With Boltzmann equation in PBEsol, we obtain for LiMgAlF₆ (P312) (temperature: 300) an isotropic average of κph at room temperature from the Peierls-Boltzmann equation at the PBEsol level of 6.58 W/m·K, a lattice thermal conductivity along the least conductive direction at room temperature (BTE, PBEsol) of 6.48 W/m·K, a lattice thermal conductivity anisotropy κ_max/κ_min at room temperature (PBEsol, BTE) of 1.05, a mean relative phonon linewidth at room temperature (BTE, PBEsol) of 2.10 % and a fraction of lattice thermal conductivity due to wave-like tunneling at room temperature from the Boltzmann transport equation with PBEsol of 8.00 %.
Calculations on Cs₂Zn₃Sn₂ (I2₁3) with HSE06 hybrid DFT yield a volume per atom of 40.0 Å^3/atom.
Calculations on CdGaAsS (Pmm2) (carriers: holes) with HSE06 hybrid DFT yield a smallest eigenvalue of the HSE06 hole effective mass tensor of 0.11 m0, an assured DOS mass md* for holes from HSE06 of 0.71 m0, a valence-band Nv*K* at the HSE06 level of 4.3, an assured hole Fermi surface complexity factor (HSE06) of 4.3 and a HSE06 minimum direct VB1–VB2 splitting near the VBM of 0.22 eV.
With G₀W₀@r²SCAN, we obtain for ScSbTe₃ (R3m) (start: r²SCAN, carriers: holes) a G₀W₀ quasiparticle hole mass in the direction of smallest mass of 0.26 m0, a one-shot GW effective mass of holes in the heaviest direction of 0.29 m0, an assured DOS mass md* for holes from G₀W₀ of 0.38 m0, a hole Fermi-surface complexity factor from one-shot GW of 1.7 and an assured hole Fermi-surface complexity factor Nv*K* at the G₀W₀ level of 1.7.
With r2SCAN meta-GGA, we obtain for Ta₂W₂FeB₄ (C2/m) a compression modulus of 312 GPa.
With HSEsol, we obtain for ZnGaAlSiAs₄ (I4̄) a ΔEf of -0.39 eV atom⁻¹.
Calculations on Te₅S (C2) with r²SCAN+rVV10 yield a shear modulus of 13 GPa and an E of 33 GPa.
Calculations on Hf₄O (P3̄m1) with GGA-PBEsol yield a magnetization M of 0.00 μB per atom.
With HSE06 hybrid DFT, we obtain for RbNaHgSnTe₄ (I4̄) a computed minimum direct energy gap of 1.49 eV.
Calculations on Tm11S14 (Cm) with r2SCAN meta-GGA yield a ΔEf of -2.34 eV atom⁻¹.
Calculations on ScTiB₄ (P6/mmm) with phonons alone in PBEsol, at 300 K yield an electron mean free path λ (300 K) of 18.4 nm.
Calculations on PtCu7 (Fm-3m) (spin-orbit: if heavy) with the Boltzmann equation for a metal (on r²SCAN's electron-phonon coupling, with PBEsol's spin-orbit correction) yield a resistivity due to phonon scattering at room temperature, calculated with the r2SCAN functional and any correction for spin-orbit interaction of 3.59 uOhm cm, a r2SCAN electron-phonon resistivity at room temperature in the lowest-resistivity direction, including any SOC correction of 3.59 uOhm cm, a r2SCAN electrical resistivity anisotropy ratio (max/min, including any SOC correction) of 1.00, a conduction-electron mean free path at room temperature calculated with r2SCAN plus any correction for spin-orbit interaction of 34.9 nm, a Drude scattering time τ at room temperature of 40.0 fs and a ρ(300 K) for 8 nm × 8 nm wire (r2SCAN, SOC-corrected where applicable) of 18.4 uOhm cm.
Calculations on Be₂Ga₂SnO₇ (Cmc2₁) with HSE06 hybrid DFT yield a computed minimum direct energy gap of 4.13 eV, a volumetric mass density of 4.79 g cm⁻³ and a decomposition energy (negative if stable) of 96 meV/atom.
With r2SCAN meta-GGA, we obtain for LiVFe2Si2 (P-3m1) a volumetric mass density of 5.40 g cm⁻³, a crystal binding energy relative to isolated atoms of 4.39 eV atom⁻¹ and a N(EF) of 0.367 per eV per atom.
Calculations on Cu₃Au₃Ta₂Te₈ (R3m) with HSE06 hybrid DFT yield a computed bandgap of 1.78 eV.
With r²SCAN+rVV10, without spin-orbit coupling, over all directions, we obtain for Sb₂SeS₂ (Pnma) an electron band mass of 0.40 m0.